Formula  Space group  Case  Method  Remark  Energy change of the overall reaction per etched atom [eV]
ScF3 (bulk)  Pm-3m  etch reaction ScF3(s) + NH3(g) → ScF2(NH2)(g) + HF(g)  rev-vdW-DF2//r²SCAN+rVV10  only r2SCAN+rVV10 has a lab check's verdict  4.51
MnCl2 (10-14) surface  -  reaction Mn* + 2 Cl* + H2(g) → Mn vacancy + MnHCl(g) + HCl(g) at a top Mn atom (originally bonded to 5 Cl), 1.58 nm^2 surface supercell  HSE06-D3(BJ)//r²SCAN+rVV10  r2SCAN+rVV10 missed its lab check on which materials etch  4.65
solid Ni  Fm-3m  etch reaction Ni(s) + 2 HCl(g) + TMEDA(g) → NiCl2(TMEDA)(g) + H2(g) (TMEDA = tetramethylethylenediamine)  RPBE//r²SCAN+rVV10  only r2SCAN+rVV10 has a lab check's verdict  -0.35
fluorinated (-111) surface of monoclinic ZrO2 with 18.0 F atoms per nm²  -  reaction Zr* + 4 F* + 3 SiCl4(g) → Zr vacancy + ZrFCl3(g) + 3 SiFCl3(g) at a top Zr atom (originally bonded to 6 F; already out on the surface, 6.4 Å from its lattice site), after surface restructuring, in a cell of 1.33 nm²  r²SCAN+rVV10  this method missed its lab check on which materials etch; the surface has many rebuilt forms, and lower ones may exist; the surface is metastable, as it has a lower form  1.49
FeF3(01-12) slab at its fivefold-coordinated site  -  reaction Fe* + 3 F* + HCl(g) → Fe vacancy + FeF2Cl(g) + HF(g) at a top Fe atom (originally bonded to 5 F), 1.33 nm^2 surface supercell  ωB97M-V//r²SCAN+rVV10  r2SCAN+rVV10 missed its lab check on which materials etch  4.64
bulk CuCl  F-43m  etch reaction CuCl(s) + HNMe2(g) → Cu(NMe2)(g) + HCl(g)  r²SCAN+rVV10  -  4.07
AgCl (bulk)  Fm-3m  etch reaction AgCl(s) + THF(g) → AgCl(THF)(g)  rev-vdW-DF2//r²SCAN+rVV10  only r2SCAN+rVV10 has a lab check's verdict  1.06
GaF3(01-12) slab with one more GaF3 unit  -  reaction Ga* + 3 F* + 2 Zn(C2H5)2(g) → GaF(C2H5)2(g) + 2 ZnF(C2H5)(g) at the added Ga atom (originally bonded to 6 F), 2.01 nm^2 surface supercell  RPBE//r²SCAN+rVV10  r2SCAN+rVV10 missed its lab check on which materials etch  0.07
InF3 (bulk)  R-3c  etch reaction InF3(s) + 2 THF(g) → InF3(THF)2(g)  r²SCAN+rVV10  -  1.20
NiO (bulk)  Fm-3m  etch reaction NiO(s) + 2 HCl(g) + 2 CO(g) → NiCl2(CO)2(g) + H2O(g)  rev-vdW-DF2//r²SCAN+rVV10  only r2SCAN+rVV10 has a lab check's verdict  -1.79
PbF2 (bulk)  Fm-3m  etch reaction PbF2(s) + H2(g) → PbHF(g) + HF(g)  ωB97M-V//r²SCAN+rVV10  only r2SCAN+rVV10 has a lab check's verdict  3.63
bare Cu2O(111)  -  reaction Cu* + HCl(g) + 2 NH3(g) → Cu vacancy holding 1 H + CuCl(NH3)2(g) at a top Cu atom (originally bonded to 1 O), 1.24 nm² cell  rev-vdW-DF2//r²SCAN+rVV10  not checked against measurements; its electronic state is in doubt  -0.71
bulk MgCl2  R-3m  etch reaction MgCl2(s) + PF3(g) → MgCl2(PF3)(g)  HSE06-D3(BJ)//r²SCAN+rVV10  only r2SCAN+rVV10 has a lab check's verdict  2.44
Ga2O3 (bulk)  C2/m  etch reaction 1/2 Ga2O3(s) + 3 HCl(g) + THF(g) → GaCl3(THF)(g) + 1.5 H2O(g)  r²SCAN+rVV10  -  -1.24
AlF3 (bulk)  R-3c  etch reaction AlF3(s) + 3 Hacnac(g) → Al(acnac)3(g) + 3 HF(g) (acnac = 4-iminopent-2-en-2-olate)  ωB97M-V//r²SCAN+rVV10  only r2SCAN+rVV10 has a lab check's verdict  2.76
SrF2(111)  -  reaction Sr* + 2 F* + 2 PMe3(g) → Sr vacancy + SrF2(PMe3)2(g) at a top Sr atom (originally bonded to 7 F), 1.29 nm² cell  RPBE//r²SCAN+rVV10  not checked against measurements  4.08
fluorine-terminated rutile SnO2(110) at 9.3 F nm⁻²  -  reaction Sn* + 4 F* + 2 HNMe2(g) → Sn vacancy + SnF2(NMe2)2(g) + 2 HF(g) at a top Sn atom (originally bonded to 5 O and 1 F), 1.29 nm^2 surface supercell  RPBE//r²SCAN+rVV10  r2SCAN+rVV10 missed its lab check on which materials etch; sensitive to the slab's thickness  3.69
MgF2 (110) surface  -  reaction Mg* + 2 F* + 2 iPrOH(g) → Mg vacancy + Mg(OiPr)2(g) + 2 HF(g) at a top Mg atom (originally bonded to 5 F), 1.58 nm^2 surface supercell  ωB97M-V//r²SCAN+rVV10  r2SCAN+rVV10 missed its lab check on which materials etch  7.27
bulk LaCl3  P63/m  etch reaction LaCl3(s) + NMe3(g) → LaCl3(NMe3)(g)  HSE06-D3(BJ)//r²SCAN+rVV10  only r2SCAN+rVV10 has a lab check's verdict  2.17
HfF4 (100) surface  -  reaction Hf* + 4 F* + H2O(g) → Hf vacancy + HfF3(OH)(g) + HF(g) at a top Hf atom (originally bonded to 6 F), 1.52 nm^2 surface supercell  r²SCAN+rVV10  this method missed its lab check on which materials etch  4.14
CaF2 (bulk)  Fm-3m  etch reaction CaF2(s) + TMEDA(g) → CaF2(TMEDA)(g) (TMEDA = tetramethylethylenediamine)  r²SCAN+rVV10  -  2.88
amorphous HfOF2  -  reaction Hf* + 4 F* + 2 Ga(NMe2)3(g) → Hf vacancy + HfF2(NMe2)2(g) + 2 GaF(NMe2)2(g) at a top Hf atom (originally bonded to 6 F), 1.39 nm^2 surface supercell  RPBE//r²SCAN+rVV10  r2SCAN+rVV10 missed its lab check on which materials etch; one site of one small amorphous model  1.38
CdF2 (bulk)  Fm-3m  etch reaction CdF2(s) + H(Me2amd)(g) → CdF(Me2amd)(g) + HF(g) (Me2amd = N,N'-dimethylacetamidinate)  HSE06-D3(BJ)//r²SCAN+rVV10  only r2SCAN+rVV10 has a lab check's verdict  2.76
SnF4 (001) surface  -  reaction Sn* + 4 F* + 2 HI(g) → Sn vacancy + SnF2I2(g) + 2 HF(g) at a top Sn atom (originally bonded to 6 F), 1.65 nm^2 surface supercell  HSE06-D3(BJ)//r²SCAN+rVV10  r2SCAN+rVV10 missed its lab check on which materials etch  2.41
β-phase ZrF4(-111)  -  reaction Zr* + 4 F* + 2 HI(g) → Zr vacancy + ZrF2I2(g) + 2 HF(g) at a top Zr atom (originally bonded to 6 F), 1.80 nm^2 surface supercell  HSE06-D3(BJ)//r²SCAN+rVV10  r2SCAN+rVV10 missed its lab check on which materials etch  2.86
CuCl2 (001) surface  -  reaction Cu* + 2 Cl* + 2 CH3COOH(g) → Cu vacancy + Cu(CH3COO)2(g) + 2 HCl(g) at a top Cu atom (originally bonded to 4 Cl), 1.67 nm^2 surface supercell  HSE06-D3(BJ)//r²SCAN+rVV10  r2SCAN+rVV10 missed its lab check on which materials etch; a lower magnetic state may exist; its electronic state is in doubt  3.81
HfF4(-111)  -  reaction Hf* + 4 F* + 2 HCl(g) → Hf vacancy + HfF2Cl2(g) + 2 HF(g) at a top Hf atom (originally bonded to 6 F), 1.78 nm² cell  r²SCAN+rVV10  this method missed its lab check on which materials etch  3.33
NiCl2(10-14) slab with one more NiCl2 unit  -  reaction Ni* + 2 Cl* + 2 HNMe2(g) → Ni(NMe2)2(g) + 2 HCl(g) at the added Ni atom (originally bonded to 4 Cl), 1.44 nm^2 surface supercell  rev-vdW-DF2//r²SCAN+rVV10  r2SCAN+rVV10 missed its lab check on which materials etch; its electronic state is in doubt  2.07
fluorinated bixbyite In2O3(111), with 3.4 F per nm²  -  reaction In* + 3 F* + THF(g) → In vacancy + InF3(THF)(g) at a top In atom (originally bonded to 3 O and 3 F), 1.78 nm² cell  rev-vdW-DF2//r²SCAN+rVV10  not checked against measurements  4.33
YF3 (010) surface  -  reaction Y* + 3 F* + HBr(g) → Y vacancy + YF2Br(g) + HF(g) at a top Y atom (originally bonded to 8 F), 1.66 nm^2 surface supercell  HSE06-D3(BJ)//r²SCAN+rVV10  r2SCAN+rVV10 missed its lab check on which materials etch  5.84
CaO(100) at zero adsorbate coverage  -  reaction Ca* + 2 HCl(g) + 2 CO(g) → Ca vacancy holding 2 H + CaCl2(CO)2(g) at a top Ca atom (originally bonded to 5 O), 1.37 nm^2 surface supercell  ωB97M-V//r²SCAN+rVV10  not checked against measurements  -0.50
PdCl2 (bulk)  Pnnm  etch reaction PdCl2(s) + 2 NMe3(g) → PdCl2(NMe3)2(g)  HSE06-D3(BJ)//r²SCAN+rVV10  only r2SCAN+rVV10 has a lab check's verdict  -0.47